| Formula | Case | Functional | Remark | Total energy minus that of the bulk rutile (P42/mnm) phase [meV per cation] |
|---|---|---|---|---|
| unsupported 2-cation-layer slab model of the rutile (P42/mnm) TiO₂ (100) surface | uncovered surfaces | LDA on r2SCAN+rVV10 geometries | not checked against measurements; the film left that phase as it relaxed, and what it became depends on the search; these methods wrongly put other TiO2 phases below rutile | 819.5 |